DFT results

formula; system; theory; remark; stable charge state at the a-Al2O3 VBM [e]; equilibrium charge state at EF = EC in a-Al2O3 [e]
interstitial H atom in the vicinity of the a-Al2O3/a-SiO2 interface; 1.5 Å deep in the amorphous Al2O3 measured from interface #1, number of bonds: 1 to O for charge +1 e, 2 to Al for charge -1 e; HISS; "one site in one model; shallow levels aren't counted; its depth differs with its charge"; 1; -1